Computed values

| formula | case | functional | result |
|---|---|---|---|
| CCHCHCHCO on the (100) surface of iridium | - | rev-vdW-DF2 | nearest surface Ir distance from adsorbate C 2.01 Å; longest C-C bond length in the adsorbate 1.51 Å; r(C–H) within the adsorbate 1.10 Å; r(C–O) within the adsorbate 1.21 Å |
| CH2CHCH2 on IrSi(011) (axes b < a < c), Si termination, precovered with 5.1 Cl per nm² | A = 1.57 nm² | rev-vdW-DF2 | nearest surface Ir distance from adsorbate C 2.17 Å; largest C-H bond length inside the adsorbate 1.10 Å; longest C-C bond length in the adsorbate 1.48 Å |